formula  symmetry  system  method  remark  result
Ge2Sc2Te5  P-3m1  P-3m1 order with 0% unlike pairs  DFT (LDA)  doubtful: it includes the strain energy of another functional's geometry  heat of formation -0.6 eV/atom
EuTiO3  Pm-3m  -  hybrid DFT (HSE06)  -  maximum atom-resolved spin moment 6.671 μ_B
monoclinic In₄Ga₄SSe₇  No. 6  -2.4% [010] uniaxial strain  CHGNet 0.3.0+D3(BJ) (machine-learned potential)  -  energy relative to the unstrained structure 1.171 meV per atom; stress along the uniaxial loading direction (positive for tension) -0.626 GPa
Ta2O5  Cmmm  -1.2% biaxial strain in the (010) plane  DFT (PBEsol)  -  first-shell O bond distance (max.) 2.213 angstrom; out-of-plane strain ε⊥ for the (010) orientation 0.774 %